| formula | symmetry | theory | photon energy at which the imaginary part of the interband dielectric function reaches 1 (highest-conductivity polarization or polarization average) [eV] | lowest plasmon excitation energy (polarization-averaged or polarized along the best-conducting direction) [eV] |
|---|---|---|---|---|
| Li<sub>4</sub>H<sub>3</sub> | P4/mmm | r2SCAN, for the best-conducting or the mean polarisation | 1.24 | 1.22 |
| LiMgPt | F-43m | r2SCAN, for the best-conducting or the mean polarisation | 0.48 | 7.92 |
| CsTh2S6 | Immm | r2SCAN+rVV10, for the best-conducting or the mean polarisation | 1.86 | 11.91 |
| KZrO<sub>2</sub> | R-3m | r2SCAN, for the best-conducting or the mean polarisation | 1.14 | 2.47 |